Simulation summary

Formula & Case & Theory & Length of the new O-In bond in the product [Å] & Length of the new H-P bond in the product [Å] \\
\hline
clean (110) InP & reaction H2O(g) → OH* + H* (dissociative adsorption; OH goes to the In atom and H to the P atom) at two top atoms that face each other across a trough (bare In and bare P), 1.47 nm² supercell & r2SCAN+rVV10 & 2.06 & 1.42 \\